Simulation summary

compound; symmetry; theory; remark; result
(2 2 1)-oriented monoclinic Cu₃PSe₃S surface; Cm; DFT-r2SCAN; may be polar; specific surface energy 0.36 J m⁻²
(0001)-oriented rhombohedral InZr₄Te₈ surface; R-3m; DFT-r2SCAN; -; specific surface energy 0.08 J m⁻²
rhombohedral magnesium orthotellurate; R-3; DFT-r2SCAN; -; "lattice thermal conductivity along the a axis at 300 K from the Boltzmann transport equation with r2SCAN 8.37 W m⁻¹ K⁻¹; κ_lat,b (300 K, BTE, r2SCAN) 8.37 W m⁻¹ K⁻¹; c-axis lattice thermal conductivity at 300 K from the Boltzmann transport equation with r2SCAN 8.35 W m⁻¹ K⁻¹; thermal-conductivity-weighted median phonon mean free path at 300 K from r2SCAN BTE calculations 44.3 nm; direction-averaged phonon thermal conductivity of the isotopically pure crystal at 300 K from the Boltzmann transport equation with r2SCAN 8.46 W m⁻¹ K⁻¹; relative weight of four-phonon processes in the scattering of heat-conducting phonons at 300 K (r2SCAN Boltzmann transport) 5.4 %"
Co5Pt; C2/m; DFT-r2SCAN; -; magnetic moment per atom 1.66 μB per atom